Computed values

crystal & case & method & remark & result \\
\hline
interstitial H near the interfaces of the Si(001)/SiO₂/Hf₀.₅Zr₀.₅O₂ stack & 1.0 Å into the Si from interface 1, the upper (001) face of Si against SiO2, bonded to 2 Si at charge +1, bonded to 1 Si at charge -1, Fermi level at the VBM of Si, against H2 molecules & r²SCAN & one site in one model; not checked against measurements & formation energy (charge +1) 0.72 eV \\
loss of one H atom from adsorbed SiHCl to the Co(0001) surface, leaving SiCl* and H* & - & RPBE//rev-vdW-DF2 & not checked against measurements & reaction energy (each species adsorbed separately) -0.67 eV \\
B2 TiRu & geometry optimized at the r²SCAN level & LAK + Boltzmann transport with a constant mean free path & not checked against measurements & transverse orbital magnetoresistance Δρ/ρ (averaged over three axes, with field times mean free path at 100 T nm) 0.49 %; transverse orbital magnetoresistance Δρ/ρ (averaged over three axes, with field times mean free path at 1000 T nm) 33 %; longitudinal orbital magnetoresistance Δρ/ρ (averaged over three axes, with field times mean free path at 100 T nm) 0.030 %; longitudinal orbital magnetoresistance Δρ/ρ (averaged over three axes, with field times mean free path at 1000 T nm) 0.62 % \\
aqueous cleavage of the Sn-O bond of Sn(OH)3-OGa(OH)2(H2O) (a cluster model of an oxide of In, Ga, Zn or Sn, such as IGZO or ITO) by HF2⁻ & 3 additional explicit water molecules, 1 M etchant, alternative to the lowest pathway found, incoming group binds to the metal first & ωB97M-V/C-PCM//B3LYP-D4 & this method missed its lab check; the metal has fewer neighbors than in many solids, so may react far more easily than its film; the metal may hold too few waters; ωB97M-V's barriers on metals are below measured ones; forms with a further bridge, which can be much lower, were left out & Gibbs energy barrier at 25 °C (largest rise from the reactants or any minimum reached first) 57.1 kJ/mol \\
Si(100)-(2×1), with one H on each dimer atom & etch step (*Si)2(*SiH)SiH + HCl(g) → (*Si)2SiHCl + *SiH2 (HCl breaking the Si-Si dimer bond; doped with As; As in place of a subsurface Si, two bonds from the site), 1.18 nm² cell & HSE06-D3(BJ)//r2SCAN+rVV10 & not checked against measurements; a state is metallic, and so sensitive to the k-mesh; its electronic state is in doubt & adsorption energy before reaction (negative if bound) -0.18 eV \\
zinc-doped ZrO₂ in the polar Pca2_1 phase, Zn on 3.12% of cation sites with compensating V_O on 1.56% of O sites & Zr₃₁ZnO₆₃ SQS (one configuration), (111) film, in-plane strain -2% biaxial, single domain, long axis labelled 1, polarization axis labelled 3 with its sense taken from the fluorite parent & r2SCAN+rVV10 & not checked against measurements & piezoelectric constant e33 -2.20 C/m²; piezoelectric constant e31 -1.37 C/m²; piezoelectric constant e32 -2.18 C/m²; piezoelectric constant e15 -0.19 C/m²; piezoelectric constant e24 0.69 C/m² \\
GaP (gallium monophosphide) & hafnium dopant on a gallium site & r2SCAN with HSE06 band edges + a polaron self-interaction correction & a charge may not be stable; such peaks were too low in GaN; this method missed its lab check on levels & emission peak if radiative (hole capture at charge 0) 1.38 eV \\
the gas-phase dissociative electron attachment e⁻ + GaH2(SMe) → GaH2⁻ + SMe & - & CCSD(T)//ωB97X-D3(BJ) & not checked against measurements & thermochemical threshold energy at 0 K 2.39 eV \\